{"formula": "B2 NiGa", "sg": "Pm-3m, cubic", "case": "using the NiAl cell parameters", "xc": "GGA-PBEsol", "total magnetic moment per atom [Bohr magnetons per atom]": 0.00}
{"formula": "Fe3Ni2", "sg": "Fmmm", "case": "+0.5% biaxial strain in the (001) plane", "xc": "GGA-PBEsol", "mean atomic volume [Å³ per atom]": 10.9}
{"formula": "orthorhombic NaFeMnO4", "sg": "Imma, orthorhombic", "xc": "r²SCAN", "maximum local spin moment [Bohr magnetons]": 4.100}
{"formula": "rhombohedral CsKH6SnO6", "sg": "R3, rhombohedral", "xc": "HSE06@PBE", "calculated minimum vertical band gap [eV]": 5.525}